{"formula": "Sc4AlN5", "sg": "Immm", "case": "(010) surface, 6.7 Å film", "xc": "r2SCAN meta-GGA", "mean NN distance [Å]": 2.160, "slab thickness between the outermost nuclei [Å]": 4.459, "smallest interatomic separation [Å]": 2.029}
{"formula": "BAs", "sg": "P63/mmc", "case": "two-dimensional crystal, 2 layers", "xc": "DFT-LDA", "VBM depth below vacuum [eV]": 5.18}
{"formula": "TiN", "case": "(110) film, about 8 Å thick, with Ta for the outermost Ti", "xc": "DFT (PBE)", "DOS within ~0.2 eV of EF [states/eV per atom]": 0.577}
{"formula": "HfMn2", "sg": "P63/mmc", "xc": "DFT (PBE)", "DOS within ~0.4 eV of EF [states/eV per atom]": 1.211, "spin polarization ratio near the Fermi energy [%]": 15.50, "highest spin magnetic moment among all atomic sites [Bohr magnetons]": 0.886}
{"formula": "face-centered cubic Ru (001)", "case": "3.7 Å film", "xc": "DFT (PBE)", "specific surface energy [J/m^2]": 2.95}
{"formula": "PbHfO3", "sg": "Pbam", "case": "Al substituting for Pb (4-fold site), 1 in 8", "xc": "DFT (PBEsol)", "energy of substitution [eV]": -0.76}
{"formula": "Cd3S2Se", "sg": "P3m1", "case": "(11-20) surface, 6.4 Å film", "xc": "DFT (PBE)", "VBM depth below vacuum [eV]": 5.82}
{"formula": "VTaO4", "sg": "I-4m2", "case": "(100) surface, 5.8 Å film", "xc": "DFT (PBEsol)", "specific surface energy [J/m^2]": 1.05}
{"formula": "Hf3ScN4", "sg": "Pm-3m", "xc": "DFT (PBEsol)", "calculated band gap Eg [eV]": 0.00}
{"formula": "PbSnSTe (11-20)", "sg": "R3m", "case": "4.4 Å film", "xc": "PBE0@PBE", "calculated minimum direct band gap [eV]": 2.575}
{"formula": "C40 VSi2", "case": "vanadium-site Ti, 16.7% Ti", "xc": "r2SCAN meta-GGA", "a-axis lattice constant [Å]": 4.567, "unit-cell edge length c [Å]": 6.353, "average distance from the impurity site to the 10 nearest atoms [Å]": 2.597, "relative change in mean atomic volume [%]": 1.895}
{"formula": "Pb2SeS", "case": "two-dimensional crystal", "xc": "HSE06 hybrid DFT", "remark": "doubtful", "VBM depth below vacuum [eV]": 7.15}
{"formula": "K2PO3F", "sg": "Pnma", "case": "neutral K vacancy defect (7-fold site), 28-atom cell", "xc": "AM05", "calculated maximum gap around the Fermi energy [eV]": 4.955, "calculated energy of the lowest unoccupied state relative to the highest occupied state [eV]": 0.000}
{"formula": "Al2TeSe", "sg": "R3m", "case": "sheet, 1 layer", "xc": "PBE+D3(BJ)", "heat of formation [eV atom⁻¹]": -0.38}
{"formula": "Ge7C", "sg": "P3m1", "xc": "PET-OMat-S (machine-learned potential)", "mean atomic volume [Å^3/atom]": 20.9}
{"formula": "InAl2N3", "sg": "Cm", "xc": "PBE0@PBE", "calculated band gap Eg [eV]": 3.61}
{"formula": "TaN (10-10)", "sg": "P-62m", "case": "6.0 Å film", "xc": "PW91", "DOS within ~0.2 eV of EF [states/eV per atom]": 0.469}
{"formula": "alpha-Si3N4", "sg": "P31c", "case": "Ge substituting for Si (site 2 of 2), 1 in 12", "xc": "DFT (PBE)", "a-axis lattice constant [Å]": 7.854, "unit-cell edge length c [Å]": 5.685, "average distance from the impurity site to the 4 nearest atoms [Å]": 1.836, "relative change in mean atomic volume [%]": 1.567}
{"formula": "Nb3AsP2", "sg": "Cm", "xc": "WC", "remark": "doubtful: it includes the strain energy of another functional's geometry", "heat of formation [eV atom⁻¹]": -0.97}
{"formula": "Zn6SeSTe4", "sg": "C2", "xc": "DFT-LDA", "remark": "doubtful: it includes the strain energy of another functional's geometry", "mixing energy relative to Zn3SeTe2 and Zn3STe2 in the C222 structure [meV per atom]": 0.285}
{"formula": "WMoSe4", "case": "Se-site Sb (next to 2 Mo and 1 W) in a sheet, 1 in 24", "xc": "DFT (PBEsol)", "E_vac − EF [eV]": 5.16}
{"formula": "Sc3In2N5", "sg": "C2/m", "case": "neutral Sc vacancy defect (site 1 of 2), 30-atom cell, from the pure elements", "xc": "MACE-MPA-0+D3(BJ) (machine-learned potential)", "formation energy [eV]": 6.90}
{"formula": "MnCoP", "sg": "Pnma", "xc": "DFT (PBE)", "magnetic moment [μB/atom]": 0.99, "measured": "saturation moment per atom = 1 μB (approximate)"}
{"formula": "24R-SiC", "case": "Si-site In (site 7 of 8), 4.17% In", "xc": "DFT (PBE)", "a-axis lattice constant [Å]": 3.114, "unit-cell edge length c [Å]": 61.23, "average distance from the impurity site to the 4 nearest atoms [Å]": 2.149, "relative change in mean atomic volume [%]": 2.068}
{"formula": "TiSi3O8", "sg": "Immm", "xc": "r²SCAN+rVV10", "reciprocal of the direction-averaged inverse hole effective mass [m_e]": 1.414}
{"formula": "beta-Ge3N4", "sg": "P63/m", "case": "Al substituting for Ge, 1 in 12", "xc": "vdW-DF-cx", "remark": "doubtful: the moment doesn't fit the electron count, so bands are partly filled on this k-mesh", "net magnetic moment of the simulation cell (spin only) [Bohr magnetons]": 0.805, "highest spin magnetic moment among all atomic sites [Bohr magnetons]": 0.182}
{"formula": "Si6C5Ge", "sg": "Cm", "case": "Ga substituting for Si (site 2 of 6), 5.56% Ga", "xc": "DFT (PBE)", "DOS within ~0.4 eV of EF [states/eV per atom]": 0.073}
{"formula": "TlSbTe2", "sg": "R-3m", "case": "(11-20) surface, 4.5 Å film", "xc": "DFT (PBE)", "mean NN distance [Å]": 2.953, "slab thickness between the outermost nuclei [Å]": 2.591, "smallest interatomic separation [Å]": 2.814}
{"formula": "Sc3InN4", "sg": "Pm-3m", "case": "neutral N vacancy (next to 6 Sc), 32-atom cell, from the pure elements", "xc": "r2SCAN meta-GGA", "formation energy [eV]": 4.51}
{"formula": "In4As3P", "sg": "P-43m", "xc": "AM05", "calculated band gap Eg [eV]": 0.00}
{"formula": "Bi2Sb2SeTe5", "sg": "Cm", "xc": "PET-OMAD-S (machine-learned potential)", "remark": "without LO-TO splitting", "top zone-centre optical mode [cm-1]": 153}
{"formula": "epsilon-Fe3N", "case": "neutral interstitial O atom, 24-atom cell, Fe-rich", "xc": "TPSS", "remark": "doubtful: it includes the strain energy of another functional's geometry", "formation energy [eV]": 0.09}